Computed values

compound  case  functional  remark  guest harm. vib. freq. (highest, glass fixed) [cm⁻¹]  2nd highest harmonic vibrational wavenumber of the guest in the rigid glass [cm⁻¹]  3rd highest harmonic frequency of the guest (host atoms fixed) [cm⁻¹]  rigid-host harmonic frequency ω of guest mode 4 (in descending order of frequency) [cm⁻¹]  rigid-host harmonic frequency ω of guest mode 5 (in descending order of frequency) [cm⁻¹]
Si32P4O74 supercell representing PSG with Si/P = 8  one NO molecule, transition-state structure in a ring of 9 Si, 1 P and 10 O atoms at the bottleneck of a single cell, with a closest contact of 2.53 Å (N–O), centered 1.48 Å from the nearest atom in the unperturbed amorphous network  r²SCAN+rVV10  the glass is a bond-switching model; the search can miss sites where the gas takes an electron or reacts  1990  250  240  230  150